1. PdSn, (100) thin film, ~9 Å thick: PBE unit-cell edge length a 3.993 angstrom, b lattice parameter 6.433 angstrom, mean nearest-neighbour distance 2.705 angstrom, thickness t measured between outermost atomic centres 8.354 angstrom